First-principles data

* C3 Ge2 [I-4m2], with the lattice vectors of Si2C3: TM calculated Eg^dir 0.637 eV
* B2 Ga1 N2 Sb1 [P3m1]: r2SCAN+rVV10 formation enthalpy 0.09 eV/atom
* MgLaSn [P63/mmc]: PBEsol+SOC D(E) averaged from about 0.2 eV below to about 0.2 eV above EF 0.641 states/eV per atom
* Cs1 I2 Na1 [P4/nmm]: r2SCAN calculated band gap Eg 4.13 eV
* H2 Se1 Sr2 [I4/mmm], +2.25% [110]/[001] shear strain: PBEsol wavenumber of the lowest-lying optical phonon at the Brillouin zone centre (negative if imaginary) 96.37 cm⁻¹, average ε∞ 5.237, mean long-wavelength refractive index 2.288
* Al4 Br1 Cl1 I2 Te4 [P1]: evGW0@r2SCAN calculated band gap Eg 3.41 eV
* In6 Pd1 [P4/mmm]: PBEsol volume 23.9 Å^3/atom
* BaY2Se3 [P-3m1]: r2SCAN volume 27.2 Å^3/atom
* Pt4Ni [I4/m]: HSE06 calculated band gap Eg 0.00 eV
* Cd1 S4 Se2 Zn5 [P3m1], 1 GPa: r2SCAN (remark: without LO-TO splitting) ω_max(Γ) 347 cm⁻¹
* Cd3 Hg1 S7 Zn3 [R3m]: Stillinger-Weber (force field) wavenumber of the lowest-lying optical phonon at the Brillouin zone centre (negative if imaginary) 32.81 cm⁻¹
* GeSnTeSe [Cm]: PBEsol Voigt–Reuss–Hill shear modulus 19.74 GPa, isotropic Young's modulus in the Voigt–Reuss–Hill (VRH) scheme 49.36 GPa, ω_max(Γ) of the simulation cell 203.0 cm⁻¹, Voigt-Reuss-Hill Poisson ratio ν_VRH 0.250, longitudinal wave speed cL in a polycrystal 3.076 km/s, transverse wave speed cT in a polycrystalline solid 1.776 km/s
* GaSc4N5 [Imm2]: HSE06 calculated Eg^dir 3.830 eV
* 1T-HfS2, 2 GPa: r2SCAN+D3(BJ) wavenumber of the lowest-lying optical phonon at the Brillouin zone centre (negative if imaginary) 166.4 cm⁻¹, average lattice thermal conductivity at 300 K 15.75 W/m-K, κ_lat ⊥ c at 300 K 20.87 W/m-K, c-axis lattice thermal conductivity at 300 K 5.519 W/m-K, average lattice thermal conductivity of the isotopically pure crystal at 300 K 15.91 W/m-K
* B4 Hf1 Sc1 [P6/mmm]: r2SCAN ρλ along the c-axis 12.79 10⁻¹⁶ Ω m²
* Cu3 Sn1 [P63/mmc], +1.5% [1-100]/[11-20] shear strain: PET-OMAD-S (machine-learned potential) (remark: without LO-TO splitting) ω_max(Γ) 221 cm⁻¹